Calculated properties

We ran r²SCAN on Cd4CuGaO6 (cadmium copper gallium oxide) [P2/m] and found that its volume is 12.2 Å3/atom. When Sn3Si (tin silicide) [P3m1] is calculated with PBE, the volume is 32.2 Å3/atom. When Sn2Si3Ge5 [Imm2] (under biaxial strain of -2% in the (001) plane) is calculated with PBE, the volume is 24.2 Å3/atom. When Ga8SnGeO16 [P-1] (-2% biaxial strain in the (010) plane) is calculated with PBEsol, the volume is 11.1 Å3/atom. We ran PBE on Sc3GaN [Pm-3m] and found that its volume is 16.9 Å3/atom. We ran PET-OMAD-S (machine-learned potential) on Mo6GaSb (molybdenum gallium antimonide) [Pm-3] and found that its volume is 15.5 Å3/atom. When TiHI [P63/mmc] is calculated with LDA (remark: doubtful), the volume is 21.5 Å3/atom. We ran MACE-MPA-0 (machine-learned potential) on zinc-blende SnGe (at p = 1 GPa) and found that its volume is 28.0 Å3/atom.